Simulation summary

Q: What does HSE06 give for an O vacancy near the SiO₂ interface on the polar faces of 4H-SiC (model 3) (0.6 Å into the amorphous SiO2 from interface 2, the C face, (000-1), of 4H-SiC against SiO2, at a site bonded to 1 C + 1 Si) (remark: one site in one model)?
A: The spin-only total magnetic moment of the supercell, charge state 0 is 0.00 μ_B and the shortest C-Si distance across the vacancy in charge state 0 is 1.91 Å.

Q: What does HSE06 give for interstitial Si near the interface of SiO2 on Si(001) (model 3) (depth 2.3 Å in amorphous SiO₂ measured from interface 1, bonds to 2 O and 2 Si in the +2 charge state and to 3 Si in the -2 state) (remark: one site in one model; the defect moves or rebonds away from this site; its depth differs with its charge)?
A: The spin-only total magnetic moment of the supercell, charge state +2 is 0.00 μ_B, the length of the shortest bond formed by the Si atom, with O, charge state +2 is 1.838 Å and the net atomic charge on the Si atom from IAO population analysis, charge state +2 is 0.79 e.

Q: What does HSE06 give for interstitial Cu inside the layer in free-standing monolayer 1T-PtSe2 (remark: the same atoms are lower as another defect; such sites, shapes and spins missed their lab check)?
A: The M_tot (spin only, q = +1) is 2 μ_B, the d_NN(Cu–Se), q = +1 is 2.34 Å, the Cu atom height h relative to the outer atomic plane of the sheet at charge +1 is 0.45 Å, the Bader charge of the Cu atom in charge state +1 is 0.40 e, the M_tot (spin only, q = 0) is 1 μ_B and the d_NN(Cu–Se), q = 0 is 2.32 Å.

Task: estimate the HSE06 result for gallium on the arsenic site near the Al₂O₃/In₀.₅Ga₀.₅As(110) interface (0.7 Å into the In0.5Ga0.5As from interface 1, the upper (110) face of In0.5Ga0.5As against Al2O3, at a site bonded to 1 Al + 2 Ga + 1 In) (remark: one site in one model).
Answer: spin-only total magnetic moment of the supercell, charge state +1 1 μ_B, length of the shortest bond formed by the Ga atom, with O, charge state +1 1.967 Å, net atomic charge on the Ga atom from IAO population analysis, charge state +1 0.12 e and largest local magnetic moment by Hirshfeld analysis, on Ga, charge state +1 0.27 μ_B